Calculated properties

r²SCAN+rVV10 predicts that a surface O atom (bonded to Si, and to Al of the adsorbate; accepting an H bond from N; 0.4 Å below the adsorbate-free surface's top heavy atom) beside intact adsorbed AlCl3 on amorphous Si2N2O with 1.7 NH2, 3.4 OH and 3.4 NH per nm² (coverage 0.85 per nm²) (remark: one small patch, and a learned potential made the glass; the surface is metastable, as it has a lower form; a bond of the surface opens) has a bond length O-Si of 1.60 Å, a bond length O-Al (to the adsorbate) of 1.76 Å and a hydrogen-bond length from H to its acceptor (accepted from N) of 1.80 Å. r²SCAN+rVV10 gives a surface O atom (bonded to Si, and to Mo of the adsorbate; 0.4 Å below the adsorbate-free surface's top heavy atom) beside the adsorbed product of the step O-Mo(NMe2)3* + H2O → O-Mo(NMe2)2(OH)* + HNMe2 (earlier: Mo(NMe2)4 binds at O-H and loses NMe2 as HNMe2) on (101) face of alpha-cristobalite SiO2 carrying 4.9 hydroxyls per square nanometre as single silanols (coverage = 0.61/nm2) (remark: not fully relaxed in its magnetic state; the product may have lower forms) a bond length O-Si of 1.60 Å and a bond length O-Mo (to the adsorbate) of 1.92 Å.